Computed values

Within PET-MAD-S 1.6+D3(BJ) (machine-learned potential), beta-Li3N (space group P63/mmc) (+1.5% uniaxial strain along [1-100]) is found to have a strain energy per atom of 0.634 meV/atom and a σ (uniaxial, tension positive) of 1.713 GPa.

trigonal CaCd2P2 (space group P-3m1) (-1.2% biaxial strain parallel to (0001)) was studied in LDA, where its strain energy per atom equals 3.293 meV/atom and its average in-plane stress (tensile positive) equals -2.021 GPa.

hexagonal WC (space group P-6m2) ((0001) biaxial strain, ε_∥ = +3%, ε_⊥ = 0) was studied in SevenNet-0 (machine-learned potential), where its strain energy per atom equals 44.34 meV/atom and its average in-plane stress (tensile positive) equals 20.61 GPa.

zinc blende ZnO (+2.4% axial strain in the [110] direction) was studied in Tersoff (force field), where its strain energy per atom equals 1.048 meV/atom and its σ (uniaxial, tension positive) equals 0.522 GPa.

BN (space group F-43m) (-4.5% biaxial strain in the (001) plane, other dimensions held) was studied in PBE+D3(BJ), where its strain energy per atom equals 79.98 meV/atom and its average in-plane stress (tensile positive) equals -52.62 GPa.

Within CHGNet 0.3.0 (machine-learned potential), tetragonal LaCo2B2 (space group I4/mmm) (+3% axial strain in the [001] direction) is found to have a strain energy per atom of 4.218 meV/atom and a σ (uniaxial, tension positive) of 3.155 GPa.

antiperovskite Ca3NSb (-3% biaxial strain parallel to (111)) was studied in PBEsol, where its strain energy per atom equals 20.17 meV/atom and its average in-plane stress (tensile positive) equals -4.989 GPa.

rhombohedral B2PSb (space group R3m) ((0001) biaxial strain, ε_∥ = +3%, ε_⊥ = 0) was studied in rev-vdW-DF2, where its strain energy per atom equals 24.60 meV/atom and its average in-plane stress (tensile positive) equals 8.110 GPa.